Crystal & Case & Functional & Remark & Quadrupole coupling C_Q of ¹⁷O [MHz] \\
\hline
amorphous InGaO_x (In/Ga = 1/5) & O atom (bonded to 1 In and 2 Ga; 3.44 Å from the defect) at an O vacancy holding one H (charge -1; as H on metal; the missing O was bonded to 1 In and 2 Ga; nearest metals Ga at 1.6 Å, Ga at 2.0 Å, In at 2.2 Å, Ga at 3.3 Å and Ga at 3.3 Å) & HSE06 on r2SCAN geometries & such values missed their lab check; a learned potential made the glass; metals trap two of the electrons, and in HSE06 such forms are almost never as stable as charge +1 & 5.71 \\
amorphous InZnO_x (In/Zn = 1/5) & O atom (bonded to 2 In and 2 Zn at 1.98 to 2.18 Å), defect-free, melt-quenched sample 4 & HSE06 on r2SCAN geometries & such values missed their lab check; a learned potential made the glass & 2.83 \\